| Compound | Space group | Case | Functional | Remark | Substitution energy E_sub [eV] |
|---|---|---|---|---|---|
| InGaN₂ | #160 | O_N (next to 1 Ga and 3 In), 1/14 substitution | DFT (LDA) | doubtful: it includes the strain energy of another functional's geometry | -2.2 |